DFT results

[r2SCAN+rVV10] bare C54-TiSi2(001), surface Ti atom (bonded to 8 Si, and to O of the adsorbate; level with the adsorbate-free surface's top heavy atom) beside intact adsorbed MeOH, coverage 0.64 per nm² (remark: the thin slab distorts; the surface is metastable, as it has a lower form): d_min(Ti–Si) = 2.56 Å, distance from Ti to its farthest bonded Si neighbor = 2.93 Å, Ti–O(ads) bond length = 2.16 Å